First-principles data

With r²SCAN, we obtain for Ca2Ge2Rh in P4/mbm a resistivity × MFP, worst axis of 30.2 ×10⁻¹⁶ Ω m².

Calculations on MgPd6In5 in Cmmm with r²SCAN yield a resistivity × MFP, worst axis of 10.7 ×10⁻¹⁶ Ω m².

Calculations on Ir3PtSc2Si4 in P-4m2 with r²SCAN yield a resistivity × MFP, worst axis of 49.5 ×10⁻¹⁶ Ω m².

With r²SCAN, we obtain for Au4CaZn2 in I4/mmm a resistivity × MFP, worst axis of 14.6 ×10⁻¹⁶ Ω m².

With r²SCAN, we obtain for TaMn2Ni9 in P4/mmm a resistivity × MFP, worst axis of 28.2 ×10⁻¹⁶ Ω m² and a current spin polarisation P of 25 %.

Calculations on GaPd4Si3Y2 in P-4m2 with r²SCAN yield a resistivity × MFP, worst axis of 23.8 ×10⁻¹⁶ Ω m².

Calculations on LaZn2 in P63/mmc with r²SCAN yield a resistivity × MFP, worst axis of 23.1 ×10⁻¹⁶ Ω m².

Calculations on Pt12In3Ge in P4/mmm with r²SCAN yield a resistivity × MFP, worst axis of 18.0 ×10⁻¹⁶ Ω m².

Calculations on Ir2Cu2Zn3 in P-1 with r²SCAN yield a resistivity × MFP, worst axis of 15.1 ×10⁻¹⁶ Ω m².

Calculations on SrCaPt in Pnma with r²SCAN yield a resistivity × MFP, worst axis of 42.8 ×10⁻¹⁶ Ω m².

Calculations on Ga8Rh3Tm3 in Immm with r²SCAN yield a resistivity × MFP, worst axis of 29.5 ×10⁻¹⁶ Ω m².

With r²SCAN, we obtain for GeLaRh in P21/c a resistivity × MFP, worst axis of 27.9 ×10⁻¹⁶ Ω m².